Simulation summary

When 2H-TaTe2 (space group P63/mmc) is calculated with r2SCAN+rVV10, the enthalpy of formation is -0.4 eV per atom.